Computed values

Q: What does DFT (r2SCAN) give for HfO₂:Ce (Pca2₁, Ce on 6.25% of cation sites) ((001) epitaxial film, biaxial strain of +2%, alloy modelled by one Hf₃₀Ce₂O₆₄ SQS, spatially uniform switching via a tetragonal structure) (remark: not checked against measurements; the tetragonal structure is no minimum here, so the path may pass by others)?
A: The E_reversed − E_initial (dopants fixed in place) is 3.3 meV per formula unit and the half the switched polarization along c is 41.4 μC cm⁻².